Simulation summary

* indium(III) phosphide(001) surface (P42/mnm), 14.6 Å thick film: HSE06 surface energy γ 0.66 J m⁻² [measured: InP (F-43m): surface energy = 0.86 J/m² (single crystal, (110) face, indentation bend fracture)]
* SrMg5In6 (Cmmm): PBEsol frequency of the lowest Γ-point optical mode (negative values denote imaginary frequencies) 42.05 cm⁻¹
* Hf3SSe3Te2 (P3m1), chlorine-for-sulfur substitution (ClS), 1 out of 4: optB88-vdW energy of substitution 0.28 eV
* TiCuSb(001) surface (I4/mmm), 20.1 Å thick film: r2SCAN work function Φ 3.68 eV
* Ba3Lu2O6(101) surface (I4/mmm), 8.4 Å thick film: WC (remark: doubtful: it includes the strain energy of another functional's geometry) surface energy γ 0.80 J m⁻²
* Ba2La2CoTe2O12 (R-3), neutral oxygen vacancy defect (VO) (next to 1 Te), relative to the pure elements, supercell of 38 atoms: HSE06 (remark: doubtful: it includes the strain energy of another functional's geometry) formation enthalpy 2.56 eV
* Hf2TiInC (P2/m), lead-for-indium substitution (PbIn), 1 out of 6: r2SCAN a 4.245 Å, lattice parameter b 4.467 Å, unit-cell parameter c 4.549 Å, average distance from the dopant site to its 12 nearest neighbors 3.143 Å, relative variation of the volume per atom 0.200 %
* ZrPdSn (Pnma), (001) surface, 11.8 Å film: HSE06 (remark: doubtful: it includes the strain energy of another functional's geometry) surface energy γ 1.61 J m⁻²